Computed values

crystal & space group & system & functional & mean outward NN displacement Δr around the defect [Å] & max. displacement of host atoms [Å] \\
\hline
Li2MgZnN2 & R3m & neutral Li vacancy (site 1 of 2), 24-atom cell & r²SCAN & -0.047 & 0.146 \\
CaCoNiSi2 & #119 & neutral Ni-on-Si antisite defect, 25-atom cell & r²SCAN & -0.007 & 0.058 \\